Simulation summary

We ran DFT-HSE06 on vacant O site near the boundary between non-crystalline Al2O3 and non-crystalline In3GaZn2O8 (2.0 Å into the amorphous Al2O3 from interface 1, at a site bonded to 2 Al + 1 In) (remark: one site in one model; this method missed its lab check) and found that its isotropic hyperfine coupling constant A_iso of the 115In nucleus with the most spin density, charge state +1 is 9551.5 MHz. We ran DFT-HSE06 on vacant O site near the boundary between non-crystalline SiO2 and non-crystalline InGaZnO4 (1.2 Å into the amorphous InGaZnO4 from interface 2, at a site bonded to 3 In) (remark: one site in one model; this method missed its lab check) and found that its isotropic hyperfine coupling constant A_iso of the 115In nucleus with the most spin density, charge state -1 is 5387.9 MHz.